DFT results

Cd2MgS2Te (space group Imm2) by TPSS → volume per atom 28.2 Å^3/atom
ordered In$_{0.25}$Al$_{0.75}$Sb (space group P$\bar{4}$m2) by HSE06@PBE → theoretical energy gap 1.56 eV
Y$_2$CS (space group R$\bar{3}$m) by hybrid DFT (HSE06) → theoretical energy gap 0.43 eV
Zn$_4$Mg$_2$Se$_5$Te (space group P3m1) by hybrid DFT (HSE06) → CBM effective mass 0.16 m₀